Compound & Space group & Method & vt (polycrystal) [km s⁻¹] & Debye temperature derived from elastic moduli [K] \\
\hline
TaW7 & Cmmm & r2SCAN meta-GGA & 2.804 & 368.7 \\